Ba2CuZn (P63/mmc); PBEsol; electronic density of states near the Fermi level (within about 0.4 eV): 0.817 states/eV per atom
Ir4Mg8Sr (I4/mmm, no. 139), neutral antisite Mg on the Ir sublattice (Mg_Ir), supercell of 52 atoms; SCAN+rVV10; electronic density of states near the Fermi level (within about 0.4 eV): 0.573 states/eV per atom
Ni3GaTe2, Sn substituting for Ga in a sheet, 11.1% Sn; HSE06; electronic density of states near the Fermi level (within about 0.4 eV): 0.419 states/eV per atom
RuLaGe3 (I4mm, no. 107); HSE06; electronic density of states near the Fermi level (within about 0.4 eV): 0.308 states/eV per atom
ordered TaAs0.4P0.6 (P-6m2, no. 187), S substituting for P (S_P) (site 2 of 2), substituted fraction x = 1/9; GAM; electronic density of states near the Fermi level (within about 0.4 eV): 0.187 states/eV per atom
YLa2MgO (P4/mmm, no. 123); HISS; electronic density of states near the Fermi level (within about 0.4 eV): 0.678 states/eV per atom
Cu3Pt (Pm-3m, no. 221), Y substituting for Pt (Y_Pt), substituted fraction x = 1/8; vdW-DF2; electronic density of states near the Fermi level (within about 0.4 eV): 0.371 states/eV per atom
NbW2TiSe8 (P-6m2, no. 187); LDA; electronic density of states near the Fermi level (within about 0.4 eV): 0.372 states/eV per atom
inverse Heusler GaCoMn2, Ru substituting for Co (Ru_Co), substituted fraction x = 1/8; r2SCAN; electronic density of states near the Fermi level (within about 0.4 eV): 0.427 states/eV per atom; spin polarization near E_F: 13.28 %; cell spin magnetic moment: 63.01 μB; largest local spin magnetic moment μ_spin: 3.702 μB
VMo3S4Te4 (Imm2, no. 44); LDA; electronic density of states near the Fermi level (within about 0.4 eV): 0.425 states/eV per atom
BiAg5Sc6 (C2/m, no. 12), Lu substituting for Sc (Lu_Sc) (next to 6 Ag, 2 Bi and 6 Sc), substituted fraction x = 1/12; HSEsol; electronic density of states near the Fermi level (within about 0.4 eV): 0.563 states/eV per atom
Nb3SiN (Cmcm, no. 63), neutral missing N atom (v_N), supercell of 30 atoms; r2SCAN; electronic density of states near the Fermi level (within about 0.4 eV): 0.442 states/eV per atom
Ta2MoAlN2 (P21/m), W substituting for Ta (site 1 of 2), 1 in 8; rev-vdW-DF2; electronic density of states near the Fermi level (within about 0.4 eV): 0.399 states/eV per atom
Cu4Pd8Sc3Y (Immm, no. 71); r2SCAN; electronic density of states near the Fermi level (within about 0.4 eV): 0.305 states/eV per atom; alloy formation enthalpy from the I4/mmm parent compounds ScPd2Cu and YPd2Cu: 4.645 meV atom⁻¹
AlGa3N2Sb2 (P1, no. 1), neutral missing Sb atom (v_Sb) (next to 2 Al, 2 Ga and 4 Sb), supercell of 32 atoms; r2SCAN; electronic density of states near the Fermi level (within about 0.4 eV): 0.172 states/eV per atom
Ni2CoTiSi2 (P21/m, no. 11); HISS; electronic density of states near the Fermi level (within about 0.4 eV): 0.368 states/eV per atom